Calculated properties

Calculations on perovskite SrZrO3 with 1 W for Zr and 1 Sr vacancy in 8 formula units (lowest arrangement found, stress-free, space group P1, pseudocubic axes a ≤ b ≤ c) with PBEsol (remark: the same calculation in r2SCAN+rVV10 missed its lab check; the cell is polar, so this may be a frozen ferroelectric's response) yield a soft-mode frequency along the a axis of 73 1/cm, a soft-mode frequency along the b axis of 90 1/cm, a soft phonon frequency for polarization along c of 149 1/cm, a relative weight of the soft mode in the phonon part of the permittivity (E ∥ a) of 0.14, a soft-mode fraction of the ionic dielectric constant along b of 0.10 and a soft-mode share of the c-axis lattice permittivity of 0.11.

Calculations on a single Sn adatom on 4H-SiC(0001), with one H on each top Si atom (unreacted with the surface) with r2SCAN+rVV10 (remark: this method missed its lab check) yield an adatom adsorption energy vs. free atom, sign chosen so that positive means bound of 0.51 eV.

With r2SCAN+rVV10, we obtain for a free-standing (10-10) film of 8 cation layers cut from hexagonal (P-3m1) La2O3 (indexed on a 3.9 × 3.9 × 6.1 Å cell, bare) (remark: the same calculation in HSE06 missed its lab check; the k-mesh can miss a band edge) an IE from the bulk valence band edge (higher-E_vac face) of 5.67 eV and an ionisation energy from the bulk band edge (face with the lower vacuum level) of 5.64 eV.

Calculations on a single aluminum vacancy near the interface of fully strained Al0.25Ga0.75N on (0001)-oriented GaN (3.5 Å into the Al0.25Ga0.75N from interface 2, the N face, (000-1), of GaN against Al0.25Ga0.75N, at a site bonded to 4 N) with TASK (remark: one site in one model; shallow levels aren't counted; the defect moves or rebonds away from this site) yield a stable charge state at the VBM of GaN of 3 e and a thermodynamically stable charge state at E_F = E_CBM in GaN of -3 e.

Calculations on a Ga atom (bonded to 5 O; 3.42 Å from the defect) at interstitial H (charge +1; as a hydroxyl; nearest metals Zn at 2.4 Å, In at 2.6 Å, Zn at 2.8 Å, Ga at 3.2 Å and Ga at 3.4 Å) in amorphous oxide with a metal composition of In:Ga:Zn = 3:2:1 with r²SCAN (remark: such values missed their lab check; a learned potential made the glass) yield a ⁷¹Ga C_Q of 20.6 MHz and an electric field gradient asymmetry parameter of 0.71.

With RPBE on r2SCAN geometries, we obtain for Ir substituting for Ti (IrTi) in TiSi2 (space group Fddd, No. 70) (remark: not checked against measurements) a heat of solution of iridium (references: bulk Ir and bulk Ti) of 0.68 eV.

With RPBE//rev-vdW-DF2, we obtain for the surface dissociation step CH3CNCH2* + * → CH3CNCH* + H* on Co/Si-terminated CoSi2(110) a forward activation barrier from the adsorbed reactant of 1.08 eV.

With PBEsol, we obtain for the band of the rock of CH2 bonded to two C (mixed with the bend of CH bonded to two C and Ru; the lower in wavenumber of 2 such; one mode per cell) at the reacting site after the step Ru(chd)(CO)3 → Ru(chd)(CO)2* + CO (chd = 1,3-cyclohexadiene) on β-Si3N4(0001) with 6.0 NH2 and 6.0 NH per nm² (1.5 nm² cell) (remark: such values missed their lab check in r2SCAN+rVV10; the product may have lower forms) a harmonic vibrational frequency of 779 1/cm.

With rev-vdW-DF2, we obtain for the reaction Ir(Me-amd)(CO)2* → Ir(Me-amd)(CO)* + CO* on Ir(111) precovered with 23.0 B per nm² (1.61 nm² cell, Me-amd: N,N'-dimethylacetamidinate) (remark: this method missed its lab check on clean surfaces' barriers; the layer has a lower arrangement that the search missed; the surface itself rearranges; the search may have missed a lower arrangement of the layer; the path may rise further; only an estimate, as no saddle converged) a transition-state energy relative to the gas-phase reactant of -3.36 eV.

With CCSD(T)//ωB97X-D3(BJ), we obtain for the gas-phase silylation MgCp2 + SiH4 → Mg(SiH3)Cp + CpH (remark: not checked against measurements) a molar reaction enthalpy Δ_rH at T = 298 K of 136.3 kJ mol⁻¹.

With ωB97X-D3(BJ), we obtain for the transition state of the gas-phase protolysis Mo(CH2CHCH2)Cp(CO)2 + HBr → MoCpBr(CO)2 + CH3CHCH2 (singlet path) a Mo···C separation in the bond undergoing cleavage of 2.17 Å, a Mayer bond order (MBO) of the Mo–C bond being broken of 1.79, a H···Br separation in the bond undergoing cleavage of 1.89 Å, a Mayer bond order (MBO) of the H–Br bond being broken of 0.45, a forming Mo–Br bond length of 3.76 Å and a Mayer bond order of the developing molybdenum–bromine bond of 0.12.

Calculations on an interstitial F atom (F_{i}) in ZrSi2 (space group Cmcm, No. 63) (under 1 bar of F2, if no compound forms) with RPBE on rescaled r2SCAN geometries (remark: not checked against measurements; beyond the dilute limit, so only a formal value) yield a base-10 logarithm of the solid solubility of fluorine at 100 °C in atoms per matrix atom of -1.0.

With r2SCAN with half a core hole, we obtain for an O atom (neighbours Ga at 1.87 Å (which has 4 O), Ga at 1.93 Å (4 O), Ga at 2.01 Å (4 O); 1.69 Å from the defect) at an O vacancy (charge +2; the missing O was bonded to 3 Ga; nearest metals Ga at 1.7 Å, Ga at 2.1 Å, Ga at 2.2 Å, Ga at 2.4 Å and Ga at 3.2 Å) in amorphous In-Ga-O with In:Ga = 1:5 (1 eV broadening, energy scale calibrated to ZnO's measured peak) (remark: not checked against measurements; a learned potential made the glass) an O K-edge absorption cross section at the 1st of 3 peaks of 1.57 Mb, a X-ray absorption cross-section σ at the 2nd of 3 O K-edge peaks of 0.99 Mb and an O K-edge absorption cross section at the 3rd of 3 peaks of 0.68 Mb.

With r²SCAN, we obtain for oxygen vacancy near the a-Y2O3/a-SiO2 interface (1.3 Å into the amorphous Y2O3 from interface 1, at a site bonded to 4 Y) (remark: one site in one model; shallow levels aren't counted; a lower structure may be missing) a q(E_F = E_VBM), a-Y2O3 of 2 e and a defect charge state with the Fermi level at the conduction band edge of amorphous Y2O3 of 0.00 e.

Calculations on cubic BN (F-43m) with Sn on 3.12% of the B sites (2.7×10²¹ cm⁻³) (periodic array of neutral dopants, at the undoped r2SCAN lattice, no spin-orbit coupling) with r²SCAN (remark: the same calculation in HSE06 missed its lab check) yield a computed energy gap change of the dopant-free host with an equal number of excess electrons in a homogeneous neutralizing background of -0.023 eV, an optical effective mass m*_opt of the dopant-free host with as many extra electrons and a uniform neutralizing background of 0.441 mₑ and a bare plasma frequency ω_p of the dopant-free host with equally many electrons in jellium of 2.88 eV.

With r²SCAN, we obtain for an O atom (bonded to 3 In and 1 Zn; 3.57 Å from the defect) at an O vacancy holding one H (charge -1; as H on metal; the missing O was bonded to 1 In and 3 Zn; nearest metals Zn at 2.2 Å, Zn at 2.2 Å, Zn at 2.2 Å, In at 2.3 Å and Zn at 2.7 Å) in amorphous In-Zn oxide (In:Zn = 1:1) (remark: not checked against measurements; a learned potential made the glass; it may ionize in a larger cell; metals trap two of the electrons, and in HSE06 such forms are almost never as stable as charge +1; without the cell's charged background, about 0.2 eV higher per unit of positive charge; with the core hole its sign may differ) an O 1s binding energy shift without final-state effects, relative to the O average in the defect-free film of -0.16 eV and an initial-state O 1s core-level binding energy shift relative to the same atom in the defect-free structure of -0.02 eV.